(2 0 5)-oriented monoclinic intermetallic Mn6Fe7 surface in C2/m; r²SCAN; surface energy: 2.1 J/m2
(0 0 1)-oriented Ruddlesden-Popper Sr2TiO4 surface in I4/mmm; r²SCAN; surface energy: 0.8 J/m2
Mn2Ga3 in P4/m, (121) surface; r²SCAN; surface energy: 0.9 J/m2
orthorhombic barium mercury sulfide (Ba2HgS3) in Pnma, (0 1 3) surface plane; r²SCAN; surface energy: 0.5 J/m2
CaNi2SnAs in I4mm, (102) surface, no spin; r²SCAN; surface energy: 0.8 J/m2
CaBi6V4O20 in P-1, (001) surface; r²SCAN; surface energy: 0.5 J/m2
rhombohedral calcium aluminum silicide (Ca2Al3Si) in R-3m, (02-21) surface plane; r²SCAN; surface energy: 1.0 J/m2
orthorhombic titanium iridium nitride (Ti3IrN) in Cmcm, (0 0 1) surface plane; GGA-PBEsol; surface energy: 2.4 J/m2
(1 0 -1)-oriented triclinic InSiS3 surface in P1; r²SCAN (remark: perhaps lowered by a distortion); surface energy: 0.4 J/m2
BaMg2P2 in P-3m1, (10-11) surface; r2SCAN+rVV10; surface energy: 0.6 J/m2
(02-21)-oriented rhombohedral intermetallic Mo6Fe7 surface in R-3m; r²SCAN; surface energy: 2.8 J/m2
Ta6Co16Si7 in Fm-3m, (100) surface; r²SCAN; surface energy: 3.0 J/m2
rhombohedral silver nickel fluoride (Ag6NiF12) in R-3, (01-12) surface plane; r²SCAN; surface energy: 0.4 J/m2
tetragonal lanthanum nickel aluminum silicide (La2Ni4AlSi3) in P-4m2, (1 0 3) surface plane, without spin polarization; r²SCAN; surface energy: 1.4 J/m2
orthorhombic iron cobalt silicide (FeCoSi) in Pnma, (2 1 0) surface plane; r²SCAN; surface energy: 1.8 J/m2
(1 0 1)-oriented monoclinic Zn3SeS2 surface in Cc; r2SCAN+rVV10; surface energy: 0.6 J/m2
Zr3TiFe8 in R3m, (11-23) surface; r²SCAN; surface energy: 2.5 J/m2
hexagonal chromium nitride (CrN2) in P63/mmc, (10-12) surface plane, without spin polarization; r²SCAN; surface energy: 2.7 J/m2
PtIn in C2/m, (51-1) surface; r²SCAN; surface energy: 1.1 J/m2
CaLa3Pt2 in Pmc21, (100) surface; r²SCAN; surface energy: 0.7 J/m2
tetragonal barium bismuth oxide (Ba3Bi2O6) in I4/mmm, (1 1 0) surface plane; r²SCAN (remark: perhaps lowered by a distortion); surface energy: 0.4 J/m2
(1 0 0)-oriented monoclinic intermetallic Y3Ni3Ga8 surface in Cm, without spin polarization; GGA-PBEsol; surface energy: 1.3 J/m2
(1 0 0)-oriented MgAgAs-type ScAuSn surface; r²SCAN; surface energy: 1.3 J/m2
CrGa4 in Pnnm, (201) surface; r²SCAN; surface energy: 0.8 J/m2
(1 0 0)-oriented zincblende GaBi surface; r2SCAN+D4; surface energy: 0.6 J/m2
(3 1 1)-oriented orthorhombic intermetallic MnCo5 surface in Cmmm; r²SCAN; surface energy: 2.4 J/m2
(1 1 0)-oriented triclinic BaBS3 surface in P1; r²SCAN; surface energy: 0.3 J/m2
tetragonal calcium nitride (CaN2) in I4/mmm, (1 1 0) surface plane; r²SCAN; surface energy: 0.5 J/m2
(1 0 1)-oriented tetragonal Ag2ZnGeTe4 surface in I-4; r²SCAN; surface energy: 0.3 J/m2
(0 1 0)-oriented monoclinic Ga8O5(BO4)(BO3)3 surface in Cm; r²SCAN; surface energy: 1.3 J/m2
(1 0 0)-oriented monoclinic YSb3S6 surface in P21/m; r2SCAN+rVV10; surface energy: 0.3 J/m2
orthorhombic molybdenum manganese phosphide (MoMnP) in Pnma, (1 1 2) surface plane; r²SCAN; surface energy: 1.6 J/m2